First-principles data

With r2SCAN, we obtain for Hf6N (P-31c, no. 163) a bulk modulus B0 of 133 GPa.

With r2SCAN, we obtain for K2SiAs2 (Ibam, no. 72) a volumetric mass density of 2.87 g/cm³, an energy relative to competing phases of -90 meV/atom and an atomization energy per atom of 3.01 eV atom⁻¹.

With RPBE, we obtain for the SnNi(10-10) surface (P63/mmc, no. 194) a H adsorption energy (RPBE) of -0.36 eV, a ΔE_ads(OH) at the RPBE level of 0.12 eV and a RPBE adsorption energy of H relative to that of OH of -0.48 eV.

With PBEsol, we obtain for the Ac3P2S(001) surface (Immm, no. 71) a surface energy of 0.91 J/m².

With HSE06, we obtain for maricite-type VMgAgO4 a theoretical direct gap Eg^dir of 3.92 eV.

With r2SCAN, we obtain for GaTi4N3 (P63/mmc) a rigidity modulus of 158 GPa and a modulus of elasticity in tension of 381 GPa.

Calculations on the Pt5Mn2Ge(201) surface (Pbam, no. 55) with r2SCAN yield a work function φ of 5.02 eV.

Calculations on CdBiCsTe3 (Cmcm, no. 63) with r²SCAN with spin-orbit coupling yield a signed inversion gap at the r2SCAN level (positive if normal, negative if inverted) of 0.68 eV.